Simulation summary

HSE06 predicts that ErTa$_{7}$O$_{19}$ (P$\bar{6}$c2, No. 188) (remark: 4f levels left out) has a theoretical band gap of 4.8 eV.
HSE06 predicts that Rb2Ga2B2P4O16(OH)2 (P1) has a theoretical band gap of 7.0 eV.
HSE06 gives OsPtSb$_{6}$ (C2/m, No. 12) a theoretical band gap of 0.1 eV.
HSE06 predicts that InS (Pnnm) has a theoretical band gap of 2.2 eV. In experiments on it, the band gap is 1.9 eV (orthorhombic).
HSE06 predicts that CsAgTe$_{2}$ (C2/m, No. 12) has a theoretical band gap of 0.9 eV.
r2SCAN+rVV10 gives SnB$_{2}$S$_{4}$ (Cccm, No. 66) a theoretical band gap of 1.8 eV.
DD-r2SCANH with spin-orbit coupling predicts that Cu$_{2}$AlBSe$_{4}$ (I$\bar{4}$, No. 82) has a theoretical band gap of 2.7 eV.
HSE06 gives CaReN$_{3}$ (C2/c, No. 15) a theoretical band gap of 2.8 eV.
HSE06 gives OsS2 (Pnnm) a theoretical band gap of 0.8 eV. As measured, OsS2 (Pa-3) has an optical gap of 2.0 eV (300 K, direct).
r2SCANh predicts that Zn$_{32}$O$_{16}$SeS$_{15}$ (I$\bar{4}$, No. 82) has a theoretical band gap of 2.4 eV.
r2SCAN0 predicts that Rb16MgHg7F32 (Pmmm) has a theoretical band gap of 4.7 eV.
DD-r2SCANH with spin-orbit coupling gives GeAsSe (Pnna, No. 52) a theoretical band gap of 2.4 eV.
r²SCAN gives ZnInAlO4 (Imma) a theoretical band gap of 2.8 eV.
DD-RSH-CAM predicts that thortveitite-type Sc$_{2}$Si$_{2}$O$_{7}$ has a theoretical band gap of 8.7 eV.
r2SCAN+rVV10 gives LiAcN (P4/nmm, No. 129) a theoretical band gap of 0.0 eV.
DD-RSH-CAM with spin-orbit coupling predicts that ordered Mg$_{0.2}$Zn$_{0.8}$S (P3m1, No. 156) has a theoretical band gap of 4.3 eV.